Y3In3ZrSe8 in R-3m
functional: r2SCAN+rVV10
B/G: 1.47
longitudinal wave velocity: 3.70 km s⁻¹
transverse speed of sound: 2.21 km s⁻¹
mean sound velocity vm: 2.45 km s⁻¹
θ_Debye: 238 K
κL,min: 0.48 W/(m K)

CrB-type HfAl
functional: r2SCAN meta-GGA
reflectance at a wavelength of 450 nm: 46 %
reflectance at a wavelength of 550 nm: 48 %
reflectance at a wavelength of 633 nm: 49 %
reflectance at a wavelength of 650 nm: 50 %